DFT results

Pb$_{3}$C$_{2}$Ge in P3m1, #156, under 6 GPa
functional: GGA-PBEsol
lattice constant a: 3.593 Å
lattice constant c: 21.76 Å
density: 9.804 g/cm³
mean distance to the nearest neighbour: 2.375 Å
mean distance from the Pb site to its first shell of neighbours: 2.361 Å